Calculated properties

[HSE06 on r²SCAN geometries] amorphous Ga-Zn-O with Ga:Zn = 1:2, O atom (bonded to 2 Ga and 1 Zn at 1.83 to 1.95 Å), no defects, quench #7 (remark: such values missed their lab check; a learned potential made the glass): ¹⁷O quadrupole coupling constant (C_Q) = 4.35 MHz
[HSE06 on r²SCAN geometries] amorphous In-Ga-Zn oxide (In:Ga:Zn = 1:1:2), O atom (bonded to 1 In and 2 Ga; 3.69 Å from the defect) at an O vacancy with one H 4.8 Å away (charge -1; as H on metal; the missing O was bonded to 1 In and 2 Zn; the metals nearest to the vacant site are In at 1.4 Å, Zn at 2.0 Å, Zn at 2.5 Å, Zn at 3.1 Å and Zn at 3.3 Å) (remark: such values missed their lab check; a learned potential made the glass; metals trap two of the electrons, and in HSE06 such forms are almost never as stable as charge +1): ¹⁷O quadrupole coupling constant (C_Q) = 5.06 MHz
[r2SCAN] amorphous oxide with a metal composition of In:Ga:Zn = 2:1:3, O atom (bonded to 2 In and 1 Zn; 3.20 Å from the defect) at interstitial H (charge +1; as a hydroxyl; nearest metals Zn at 2.2 Å, Zn at 2.4 Å, Zn at 2.4 Å, Zn at 2.5 Å and Zn at 3.2 Å) (remark: such values missed their lab check; a learned potential made the glass; includes a lasting rearrangement of the glass): ¹⁷O quadrupole coupling constant (C_Q) = 3.85 MHz, EFG asymmetry parameter η = 0.61
[HSE06 on r²SCAN geometries] amorphous In-Ga-O with In:Ga = 1:2, O atom (bonded to 3 In and 1 Ga at 1.98 to 2.25 Å), no defects, quench #3 (remark: such values missed their lab check; a learned potential made the glass): ¹⁷O quadrupole coupling constant (C_Q) = -2.27 MHz
[r2SCAN] Ga₂O₃ with an amorphous structure, O atom (bonded to 3 Ga; 3.92 Å from the defect) at interstitial H (charge -1; as H on metal; nearest metals Ga at 1.6 Å, Ga at 2.0 Å, Ga at 3.1 Å, Ga at 3.6 Å and Ga at 3.6 Å) (remark: such values missed their lab check; a learned potential made the glass; usually not the lowest form at this charge): ¹⁷O quadrupole coupling constant (C_Q) = 3.83 MHz, EFG asymmetry parameter η = 0.47
[r2SCAN] amorphous In-Zn-O with In:Zn = 1:1, O atom (bonded to 1 In and 3 Zn; 3.20 Å from the defect) at an O vacancy holding two H (charge +2; as one H on metal and a hydroxyl; the missing O was bonded to 3 In and 1 Zn; nearest metals Zn at 1.8 Å, In at 2.2 Å, In at 2.3 Å, In at 2.8 Å and In at 3.0 Å) (remark: such values missed their lab check; a learned potential made the glass): ¹⁷O quadrupole coupling constant (C_Q) = -1.33 MHz, EFG asymmetry parameter η = 0.21
[r2SCAN] amorphous In-Zn oxide (In:Zn = 1:5), O atom (bonded to 2 In and 1 Zn at 1.96 to 2.14 Å), defect-free, quenched sample 3 (remark: such values missed their lab check; a learned potential made the glass): ¹⁷O quadrupole coupling constant (C_Q) = 5.38 MHz, EFG asymmetry parameter η = 0.25
[r2SCAN] amorphous Ga-Zn-O with Ga:Zn = 5:1, O atom (bonded to 3 Ga; 2.68 Å from the defect) at an O vacancy holding one H (charge -1; as H on metal; the missing O was bonded to 3 Ga; nearest metals Ga at 1.6 Å, Ga at 1.7 Å, Ga at 2.2 Å, Ga at 3.2 Å and Ga at 3.3 Å) (remark: such values missed their lab check; a learned potential made the glass; metals trap two of the electrons): ¹⁷O quadrupole coupling constant (C_Q) = 6.11 MHz, EFG asymmetry parameter η = 0.04
[LAK on r²SCAN geometries] amorphous In-Ga-O with In:Ga = 2:1, O atom (bonded to 2 In and 1 Ga; 2.80 Å from the defect) at an O vacancy (charge 0; the missing O was bonded to 2 In and 2 Ga; nearest metals Ga at 1.6 Å, In at 2.1 Å, Ga at 2.2 Å, In at 2.4 Å and Ga at 3.4 Å) (remark: such values missed their lab check; a learned potential made the glass; the structure isn't a minimum in HSE06): ¹⁷O quadrupole coupling constant (C_Q) = 4.98 MHz
[HSE06 on r²SCAN geometries] amorphous oxide with a metal composition of In:Ga:Zn = 1:4:1, O atom (bonded to 2 Ga and 1 Zn; 2.52 Å from the defect) at an O vacancy holding two H (charge +2; as one H on metal and a hydroxyl; the missing O was bonded to 3 Ga and 1 Zn; nearest metals Ga at 1.8 Å, Ga at 2.0 Å, Ga at 2.4 Å, Zn at 2.7 Å and Ga at 3.5 Å) (remark: such values missed their lab check; a learned potential made the glass): ¹⁷O quadrupole coupling constant (C_Q) = 6.33 MHz
[r2SCAN] amorphous Ga-Zn-O with Ga:Zn = 2:1, O atom (bonded to 3 Ga at 1.86 to 1.95 Å) (the higher in coupling of 2 such), no defects, quench #5 (remark: such values missed their lab check; a learned potential made the glass): ¹⁷O quadrupole coupling constant (C_Q) = 6.11 MHz, EFG asymmetry parameter η = 0.39
[LAK on r²SCAN geometries] amorphous oxide with a metal composition of In:Ga:Zn = 2:1:2, O atom (bonded to 1 In, 1 Ga and 2 Zn; 3.18 Å from the defect) at interstitial H (charge -1; as H on metal; nearest metals Zn at 1.7 Å, Zn at 1.8 Å, In at 3.0 Å, Ga at 3.0 Å and In at 3.2 Å) (remark: such values missed their lab check; a learned potential made the glass; usually not the lowest form at this charge): ¹⁷O quadrupole coupling constant (C_Q) = 2.74 MHz
[r2SCAN] amorphous In-Ga-Zn oxide (In:Ga:Zn = 3:2:1), O atom (bonded to 2 In and 1 Ga; to 2 In and 2 Ga without the defect; 2.57 Å from the defect) at interstitial H (charge -1; as a hydroxyl; nearest metals Ga at 2.4 Å, In at 2.7 Å, Ga at 2.8 Å, Ga at 3.0 Å and Ga at 3.0 Å) (remark: such values missed their lab check; a learned potential made the glass; metals trap two of the electrons, and in HSE06 such forms are almost never as stable as charge +1): ¹⁷O quadrupole coupling constant (C_Q) = 3.16 MHz, EFG asymmetry parameter η = 0.86
[LAK on r²SCAN geometries] amorphous In-Ga-Zn oxide (In:Ga:Zn = 1:3:6), O atom (bonded to 1 In and 2 Ga; 2.39 Å from the defect) at an O vacancy holding one H (charge -1; as H on metal; the missing O was bonded to 1 In, 1 Ga and 2 Zn; nearest metals Zn at 1.6 Å, Zn at 1.8 Å, Ga at 2.2 Å, In at 2.3 Å and Zn at 2.6 Å) (remark: such values missed their lab check; a learned potential made the glass; it may ionize in a larger cell; metals trap two of the electrons, and in HSE06 such forms are almost never as stable as charge +1): ¹⁷O quadrupole coupling constant (C_Q) = 4.82 MHz
[LAK on r²SCAN geometries] amorphous In-Zn-O with In:Zn = 1:2, O atom (bonded to 2 In and 2 Zn; 2.85 Å from the defect) at an O vacancy holding one H (charge -1; as H on metal; the missing O was bonded to 4 Zn; nearest metals Zn at 1.8 Å, Zn at 1.8 Å, Zn at 2.0 Å, Zn at 2.1 Å and Zn at 2.9 Å) (remark: such values missed their lab check; a learned potential made the glass; it may ionize in a larger cell; metals trap two of the electrons, and in HSE06 such forms are almost never as stable as charge +1): ¹⁷O quadrupole coupling constant (C_Q) = -1.85 MHz
[r2SCAN] amorphous In-Ga-O with In:Ga = 1:1, O atom (bonded to 2 In and 1 Ga; 2.63 Å from the defect) at an O vacancy holding two H (charge +2; as one H on metal and a hydroxyl; the missing O was bonded to 2 In and 2 Ga; nearest metals Ga at 2.0 Å, In at 2.3 Å, Ga at 2.3 Å, In at 3.0 Å and In at 3.3 Å) (remark: such values missed their lab check; a learned potential made the glass): ¹⁷O quadrupole coupling constant (C_Q) = 6.00 MHz, EFG asymmetry parameter η = 0.56
[r2SCAN] amorphous In-Ga-O with In:Ga = 1:5, O atom (bonded to 3 Ga; 2.73 Å from the defect) at an O vacancy (charge +2; the missing O was bonded to 4 Ga; nearest metals Ga at 2.1 Å, Ga at 2.3 Å, Ga at 2.4 Å, Ga at 2.7 Å and Ga at 3.1 Å) (remark: such values missed their lab check; a learned potential made the glass; includes a lasting rearrangement of the glass): ¹⁷O quadrupole coupling constant (C_Q) = 6.86 MHz, EFG asymmetry parameter η = 0.26
[r2SCAN] amorphous oxide with a metal composition of In:Ga:Zn = 5:1:6, O atom (bonded to 2 In and 2 Zn at 2.06 to 2.17 Å), no defects, quench #6 (remark: such values missed their lab check; a learned potential made the glass): ¹⁷O quadrupole coupling constant (C_Q) = -1.94 MHz, EFG asymmetry parameter η = 0.82
[LAK on r²SCAN geometries] amorphous oxide with a metal composition of In:Ga:Zn = 4:1:1, O atom (bonded to 3 In and 1 Ga; 3.27 Å from the defect) at an O vacancy (charge 0; the missing O was bonded to 3 In and 1 Zn; nearest metals In at 1.9 Å, In at 2.2 Å, Zn at 2.5 Å, In at 2.6 Å and Ga at 3.2 Å) (remark: such values missed their lab check; a learned potential made the glass; the sign means little, as η is near 1): ¹⁷O quadrupole coupling constant (C_Q) = -2.00 MHz
[LAK on r²SCAN geometries] In₂O₃ with an amorphous structure, O atom (bonded to 4 In; 2.55 Å from the defect) at interstitial H (charge +1; as a hydroxyl; nearest metals In at 2.4 Å, In at 2.6 Å, In at 2.7 Å, In at 2.9 Å and In at 3.0 Å) (remark: such values missed their lab check; a learned potential made the glass): ¹⁷O quadrupole coupling constant (C_Q) = -1.63 MHz
[r2SCAN] amorphous oxide with a metal composition of In:Ga:Zn = 1:2:1, O atom (bonded to 2 In and 2 Ga at 1.91 to 2.38 Å), no defects, quench #5 (remark: such values missed their lab check; a learned potential made the glass): ¹⁷O quadrupole coupling constant (C_Q) = 3.94 MHz, EFG asymmetry parameter η = 0.81
[LAK on r²SCAN geometries] reduced-density amorphous InGaZnO₄ (ρ = 5.53 g cm⁻³), O atom (neighbours Ga at 1.82 Å (which has 4 O), In at 2.13 Å (3 O), In at 2.20 Å (6 O); 2.95 Å from the defect) at an O vacancy with one H 2.7 Å away (charge -1; as H on metal; the missing O was bonded to 2 In and 1 Zn; the metals nearest to the vacant site are Zn at 1.7 Å, In at 1.7 Å, In at 2.3 Å, Zn at 3.2 Å and In at 3.3 Å) (remark: such values missed their lab check; a learned potential made the glass; metals trap two of the electrons, and in HSE06 such forms are almost never as stable as charge +1): ¹⁷O quadrupole coupling constant (C_Q) = 5.25 MHz, EFG asymmetry parameter η = 0.35
[HSE06 on r²SCAN geometries] amorphous oxide with a metal composition of In:Ga:Zn = 2:3:1, O atom (bonded to 2 In and 1 Ga; 2.31 Å from the defect) at an O vacancy holding one H (charge -1; as H on metal; the missing O was bonded to 1 In, 2 Ga and 1 Zn; nearest metals Ga at 1.6 Å, Ga at 1.8 Å, Zn at 2.5 Å, In at 2.8 Å and Ga at 3.3 Å) (remark: such values missed their lab check; a learned potential made the glass; metals trap two of the electrons, and in HSE06 such forms are almost never as stable as charge +1): ¹⁷O quadrupole coupling constant (C_Q) = 5.75 MHz
[HSE06 on r²SCAN geometries] amorphous In-Ga-O with In:Ga = 3:1, O atom (bonded to 2 In and 2 Ga; 3.92 Å from the defect) at an O vacancy holding two H (charge +2; as one H on metal and a hydroxyl; the missing O was bonded to 3 In and 1 Ga; nearest metals Ga at 2.0 Å, In at 2.1 Å, In at 2.2 Å, In at 2.4 Å and In at 3.6 Å) (remark: such values missed their lab check; a learned potential made the glass): ¹⁷O quadrupole coupling constant (C_Q) = 1.01 MHz